Calculated properties

HSE06@PBE predicts that berlinite AlPO4 has a computed band gap of 7.46 eV. In experiments on AlPO4 (phase not stated), the optical gap is 8.1 eV.
HSE06 gives monoclinic Ge9SnSi2 [Cm] (remark: doubtful: it includes the strain energy of another functional's geometry) an energy of mixing from Ge3Si and Ge3Sn in the Cm structure of 10.76 meV/atom.
PBEsol predicts that the (010) surface of Al3GaP4 [Cm] (3.9 Å film) has a mean distance to the nearest neighbour of 2.295 Å, a distance between the film's outermost nuclei of 2.356 Å and a shortest distance between two atoms of 2.283 Å.
PBEsol gives YAuMg [P-62m] a density of states within about 0.4 eV of the Fermi level of 0.799 states/eV per atom.
vdW-DF-cx gives triclinic Al7P3Sb2As2 [P1] a computed band gap of 1.29 eV.
SCAN predicts that a neutral V_In center in chalcopyrite InLiSe2 [I-42d] (periodic cell with 32 atoms) has a net spin moment of the cell of 1 μB and a largest spin moment on one atom of 0.200 μB.
PBE+D3(BJ) predicts that a neutral Al vacancy (5-fold site) in BaAl4 [I4/mmm] (45-atom cell, Al-rich) (remark: doubtful: it includes the strain energy of another functional's geometry) has a formation energy of 1.47 eV.
MACE-MPA-0 (machine-learned potential) gives a Sb_S center (next to 2 Cd and 2 Hg) in monoclinic HgCd2S3 [Cm] (site fraction 1/15) a substitution energy of 1.41 eV.
SCAN predicts that a neutral V_Hf center (next to 3 C and 3 N) in rhombohedral Hf4CN3 [R-3m] (supercell size: 32 atoms, reference: pure elements) (remark: doubtful: it includes the strain energy of another functional's geometry) has a formation energy of 4.57 eV.
PBE gives GaBP2 [R3m] a volume of 16.1 Å³/atom.
MACE-MPA-0 (machine-learned potential) predicts that rhombohedral AlInHgO4 [R3m] has a volume of 12.9 Å³/atom.
PET-MAD-S 1.6 (machine-learned potential) gives orthorhombic CaSrGe [Pnma] a formation energy of -0.74 eV/atom.
PBE gives a neutral V_Bi center in orthorhombic Ga2AsBi [C222] (biaxially strained by -1.5% in the (110) plane (ordered-cell indices), supercell of 32 atoms) a mean outward shift of the defect site's first shell of neighbours of -0.535 Å and a largest shift of a host atom of 0.760 Å.
PET-OMat-S+D3(BJ) (machine-learned potential) predicts that a neutral Ti_Hf center in monoclinic TiZrHf2O8 [C2/m] (supercell size: 36 atoms, reference: pure elements) has a formation energy of 1.69 eV.
AM05 predicts that the (11-20) face of trigonal TiSi3C4 [P3m1] (film 6.3 angstroms in thickness) (remark: doubtful: it includes the strain energy of another functional's geometry) has a surface energy of 2.38 J/m2.
PBE+D3(BJ) predicts that a neutral V_O center (next to 1 Ge and 2 Sn) in orthorhombic ordered Sn0.5Ge0.5O2 [Cmmm] (supercell size: 24 atoms, reference: pure elements) (remark: doubtful: it includes the strain energy of another functional's geometry) has a formation energy of 3.38 eV.